Calculated properties

| compound | space group | theory | remark | E_form [eV per atom] |
|---|---|---|---|---|
| Fe2CoGe | P4/mmm | HSE06 hybrid DFT | doubtful | -0.23 |
| B13N2 | R-3m | MACE-MPA-0 (machine-learned potential) | - | -0.26 |
| Rh8Cu | I4/mmm | r2SCAN meta-GGA | - | 0.06 |
| C24H10F24N10Co2 | P-1 | rVV10 | - | -0.77 |